formula, case, method, remark, core-level Zn 2p binding-energy shift (relative to its element's mean in the defect-free film) [eV]
amorphous In-Ga-Zn oxide (In:Ga:Zn = 1:4:1), "Zn atom (neighbours O at 1.91, 1.97 and 2.01 Å; H at 1.71 Å; nearest metal Zn at 2.71 Å; 1.71 Å from the defect) at an O vacancy holding one H (charge +1; as H on metal; the missing O was bonded to 1 In, 1 Ga and 2 Zn; nearest metals Zn at 1.9 Å, Zn at 1.9 Å, In at 2.2 Å, Ga at 2.5 Å and Ga at 3.6 Å)", HSE06 ΔSCF on r2SCAN geometries, "not checked against measurements; a learned potential made the glass; without the cell's charged background, about 0.2 eV higher per unit of positive charge", 0.56